When CdHg2Zn2Se5 (R3m, No. 160) (+3.6% biaxial strain in the (0001) plane) is calculated with PBEsol (remark: doubtful: the gap is so narrow that the bands may be crossed or inverted), the calculated smallest direct gap is 0.027 eV. When HfSn2GeO8 (Cmm2, No. 35) is calculated with HSE06, the calculated smallest direct gap is 3.685 eV.